First-principles data

PBEsol (partly with r2SCAN force constants) + T-matrix and Boltzmann transport predicts that a Ga-for-C substitution in 3C-SiC in F4̄3m, cubic (q = +2, S = 3/2, without phonon–carrier scattering, n_def = 1×10²⁰ cm⁻³) (remark: the same calculation in r2SCAN missed its lab check on dopants that give free carriers; the defect's scattering is probably a little low; leaves out scattering by the defect's spin or reorientation; may not be converged in the phonon mesh; from a small supercell, whose images affect the defect strongly) has a lattice thermal conductivity at 300 K (free paths limited by boundaries to 20 nm) of 28.1 W/(m K), a lattice thermal conductivity at 300 K (free paths limited by boundaries to 100 nm) of 59.3 W/(m K) and a lattice thermal conductivity at 300 K (free paths limited by boundaries to 1000 nm) of 95.6 W/(m K).